Simulation summary

A15 Zr3Au
functional: phonons alone in PBEsol, at 300 K
mean free path of electrons at 300 K: 3.1 nm